Simulation summary

Compound	Space group	Functional	Result
Ag3Ba2Bi4Zn	P-4m2	r2SCAN+rVV10	interband part of Im ε(ω) at a photon energy of 0.5 eV 35; interband part of Im ε(ω) at a photon energy of 0.75 eV 19; interband part of Im ε(ω) at a photon energy of 1 eV 14; interband part of Im ε(ω) at a photon energy of 1.25 eV 9.7; interband part of Im ε(ω) at a photon energy of 1.5 eV 10; interband part of Im ε(ω) at a photon energy of 2 eV 17
Ga6PdY	P4/mmm	r²SCAN	interband part of Im ε(ω) at a photon energy of 0.5 eV 102; interband part of Im ε(ω) at a photon energy of 0.75 eV 52; interband part of Im ε(ω) at a photon energy of 1 eV 36; interband part of Im ε(ω) at a photon energy of 1.25 eV 31; interband part of Im ε(ω) at a photon energy of 1.5 eV 29; interband part of Im ε(ω) at a photon energy of 2 eV 27
Ag2Mg3	I4/mmm	r²SCAN	interband part of Im ε(ω) at a photon energy of 0.5 eV 39; interband part of Im ε(ω) at a photon energy of 0.75 eV 11; interband part of Im ε(ω) at a photon energy of 1 eV 8.0; interband part of Im ε(ω) at a photon energy of 1.25 eV 15; interband part of Im ε(ω) at a photon energy of 1.5 eV 26; interband part of Im ε(ω) at a photon energy of 2 eV 21
CuHf2Mo	Fm-3m	r²SCAN	interband part of Im ε(ω) at a photon energy of 3 eV 11; interband part of Im ε(ω) at a photon energy of 5 eV 11
Si2Te2Ti5	Cmce	r²SCAN	interband part of Im ε(ω) at a photon energy of 0.5 eV 88; interband part of Im ε(ω) at a photon energy of 0.75 eV 51; interband part of Im ε(ω) at a photon energy of 1 eV 40; interband part of Im ε(ω) at a photon energy of 1.25 eV 28; interband part of Im ε(ω) at a photon energy of 1.5 eV 21; interband part of Im ε(ω) at a photon energy of 2 eV 15
MoNb4Ti	P-3m1	r²SCAN	interband part of Im ε(ω) at a photon energy of 3 eV 18; interband part of Im ε(ω) at a photon energy of 5 eV 17
Y5Ir4In	P4/mmm	r²SCAN	interband part of Im ε(ω) at a photon energy of 3 eV 9.8; interband part of Im ε(ω) at a photon energy of 5 eV 12
Pt3Ti	Pmmn	r²SCAN	interband part of Im ε(ω) at a photon energy of 0.5 eV 46; interband part of Im ε(ω) at a photon energy of 0.75 eV 47; interband part of Im ε(ω) at a photon energy of 1 eV 42; interband part of Im ε(ω) at a photon energy of 1.25 eV 39; interband part of Im ε(ω) at a photon energy of 1.5 eV 33; interband part of Im ε(ω) at a photon energy of 2 eV 30
Ba2GePt6Sb	R-3m	r²SCAN	interband part of Im ε(ω) at a photon energy of 3 eV 12; interband part of Im ε(ω) at a photon energy of 5 eV 5.7
CoMnNiSi	F-43m	r²SCAN	interband part of Im ε(ω) at a photon energy of 3 eV 9.0; interband part of Im ε(ω) at a photon energy of 5 eV 11
In2La2Sn	C2/m	r²SCAN	interband part of Im ε(ω) at a photon energy of 0.5 eV 45; interband part of Im ε(ω) at a photon energy of 0.75 eV 40; interband part of Im ε(ω) at a photon energy of 1 eV 33; interband part of Im ε(ω) at a photon energy of 1.25 eV 31; interband part of Im ε(ω) at a photon energy of 1.5 eV 23; interband part of Im ε(ω) at a photon energy of 2 eV 18
Ag4Pd5Pt	P4/mmm	r²SCAN	interband part of Im ε(ω) at a photon energy of 0.5 eV 48; interband part of Im ε(ω) at a photon energy of 0.75 eV 36; interband part of Im ε(ω) at a photon energy of 1 eV 28; interband part of Im ε(ω) at a photon energy of 1.25 eV 23; interband part of Im ε(ω) at a photon energy of 1.5 eV 20; interband part of Im ε(ω) at a photon energy of 2 eV 15
Al5Pd	I4/mcm	r²SCAN	interband part of Im ε(ω) at a photon energy of 0.5 eV 75; interband part of Im ε(ω) at a photon energy of 0.75 eV 68; interband part of Im ε(ω) at a photon energy of 1 eV 51; interband part of Im ε(ω) at a photon energy of 1.25 eV 42; interband part of Im ε(ω) at a photon energy of 1.5 eV 37; interband part of Im ε(ω) at a photon energy of 2 eV 34
Ga2MgNi3	P6/mmm	r²SCAN	interband part of Im ε(ω) at a photon energy of 3 eV 8.5; interband part of Im ε(ω) at a photon energy of 5 eV 7.5
As2La6PSe3	C2/m	r2SCAN+rVV10	interband part of Im ε(ω) at a photon energy of 0.5 eV 7.7; interband part of Im ε(ω) at a photon energy of 0.75 eV 2.4; interband part of Im ε(ω) at a photon energy of 1 eV 0.95; interband part of Im ε(ω) at a photon energy of 1.25 eV 0.47; interband part of Im ε(ω) at a photon energy of 1.5 eV 0.34; interband part of Im ε(ω) at a photon energy of 2 eV 0.93
MnNbSi	P4/nmm	r²SCAN	interband part of Im ε(ω) at a photon energy of 3 eV 18; interband part of Im ε(ω) at a photon energy of 5 eV 8.7